Calculated properties

According to DFT (r2SCAN), V_O + H near the interface of a-La₂O₃ on a-SiO₂ (3.1 Å into the amorphous La2O3 from interface 1) (remark: one site in one model; a lower structure may be missing; the passivant doesn't stay bonded at the defect; includes a wider rearrangement of the stack; not checked against measurements) has a H binding energy relative to interstitial H 5.5 Å into a-La₂O₃, positive if bound, EF at the VBM of a-La₂O₃ of 0.04 eV and a binding energy (positive if bound) relative to interstitial H 5.5 Å into the amorphous La₂O₃, Fermi level at mid-gap of amorphous La₂O₃ of 0.04 eV.